gaseous Ge(NHMe)(NEtMe) (name: (ethylmethylamido)(methylamido)germanium) was studied in G0W0@ωB97X-D3(BJ)//ωB97X-D3(BJ) (remark: not checked against measurements), where its electron binding energy of occupied level 15, numbered downward from the highest with degenerate levels taken together equals 21.4 eV, its electron binding energy of occupied level 16, numbered downward from the highest with degenerate levels taken together equals 21.8 eV, its electron binding energy of occupied level 17, numbered downward from the highest with degenerate levels taken together equals 23.9 eV, its electron binding energy of occupied level 18, numbered downward from the highest with degenerate levels taken together equals 26.7 eV and its electron binding energy of occupied level 19, numbered downward from the highest with degenerate levels taken together equals 27.5 eV.